Simulation summary

Compound	Symmetry	System	Method	Result
C<sub>16</sub>H<sub>20</sub>CoN<sub>14</sub>S<sub>2</sub> (101) surface	#2	top layer S, then H, a half-occupied layer of H<sub>4</sub>N<sub>2</sub>, 2 C, C<sub>2</sub>HN and H	r²SCAN+rVV10	local moment on the cobalt atoms nearest the surface 2.55 μ_B
MgVO2	R-3m	(10-110) surface, ending in O over MgV	r²SCAN+U	local moment on the vanadium atoms nearest the surface 1.42 μ_B